crystal  symmetry  system  method  surface energy [J/m²]
Na3InS3  C2/c  (001) surface  DFT-r2SCAN  0.3
(110)-oriented Fe2PrGeC surface  Cmcm  -  DFT-r2SCAN  1.8
(150)-oriented Y3Ge7 surface  Cmmm  -  DFT-r2SCAN  0.7
(0001)-oriented GdLi3S3 surface  P-31m  -  DFT-r2SCAN  0.3
(111)-oriented InPtMg surface  Pnma  -  DFT-r2SCAN  1.0
(101)-oriented Th2Ge surface  I4/mcm  -  r2SCAN+rVV10  1.6
Ca5Bi3O  I4/mcm  (100) surface  DFT-r2SCAN  0.6
(10-14)-oriented CuPt3Y2 surface  R-3m  -  DFT-r2SCAN  1.6